[DFT-PBEsol] hexagonal AuScSi in P-6m2, r2SCAN structure: ρ₀λ product along a (constant mean free path approximation) = 79.2 ×10⁻¹⁶ Ω m², resistivity–mean free path product for transport along c, constant-λ approximation = 85.8 ×10⁻¹⁶ Ω m², ρλ product (constant mean free path, from the direction-averaged conductivity) = 81.3 ×10⁻¹⁶ Ω m²